First-principles data

Crystal & Space group & Case & Theory & Remark & Result \\
\hline
NiPt$_4$Fe$_5$ & #47 & - & DFT (r2SCAN) & - & average DOS within approximately ±0.2 eV of the Fermi level 0.585 states/eV per atom; spin polarisation near the Fermi level -47.56 %; largest on-site spin moment 3.171 μB \\
Ag$_{10}$LaSr & #47 & Zn atom occupying an Ag lattice site (Zn$_{Ag}$) (site 2 of 5), site fraction 1/20 & hybrid DFT (HSE06) & - & average DOS within approximately ±0.4 eV of the Fermi level 0.414 states/eV per atom \\
(0001) CuAu$_3$ surface & #194 & 11.7 Å thin film & WC & - & work function φ 5.21 eV \\
Pt$_5$Nb$_2$Ta$_2$ & #71 & - & DFT (r2SCAN) & - & cell volume per atom 16.3 Å³ per atom \\
CuNbHfSi$_2$ & #12 & - & SOGGA & - & average DOS within approximately ±0.4 eV of the Fermi level 0.292 states/eV per atom \\
CdBa$_2$Sb$_2$ & #36 & - & DFT (PBEsol) & - & calculated E$_g$ (direct) 0.502 eV \\
(100) potassium tin tribromide surface & #63 & 6.4 Å thin film & DFT (r2SCAN) & doubtful: it includes the strain energy of another functional's geometry & surface energy per unit area 0.21 J/m^2 \\
TeSe2 & C2 & sheet, 5 layers & rVV10 & doubtful & electron effective mass m* 0.19 m_e \\
(110) PtRhRu$_2$ surface & #99 & 3.8 Å thin film & PET-MAD-S 1.6 (machine-learned potential) & - & surface energy per unit area 2.63 J/m^2 \\
Sc$_4$ZnC$_2$Bi & #187 & W atom occupying a Sc lattice site (W$_{Sc}$) (site 2 of 2), site fraction 1/16 & r²SCAN+SOC & - & average DOS within approximately ±0.4 eV of the Fermi level 0.526 states/eV per atom \\
(110) Mn$_2$WSi surface & #225 & 6.1 Å thin film & WC & - & magnetization M 0.42 μB/atom \\
Nb$_3$AgO$_8$ & #8 & P atom occupying an O lattice site (P$_{O}$) (site 7 of 8), site fraction 1/24 & DFT (PBEsol) & - & total spin magnetic moment of the cell 1 μB; largest on-site spin moment 0.232 μB \\
(11-20) InZnCsCl$_6$ surface & #149 & 12.9 Å thin film & HSEsol & - & calculated band gap 4.86 eV \\
ZnCd$_4$S$_5$ & #160 & - & DFT (PBEsol) & - & reciprocal of the direction-averaged inverse hole effective mass 0.306 m_e; Hill-averaged shear modulus G$_H$ 19.30 GPa; Hill-averaged Young's modulus 52.57 GPa; C11 92.62 GPa; C12 48.46 GPa \\
(001) bcc tantalum metal surface & - & 8.2 Å thin film & DFT (PBEsol) & - & average DOS within approximately ±0.2 eV of the Fermi level 0.807 states/eV per atom \\
NiAs-type scandium monotelluride & #194 & - & HISS & - & average DOS within approximately ±0.4 eV of the Fermi level 0.418 states/eV per atom \\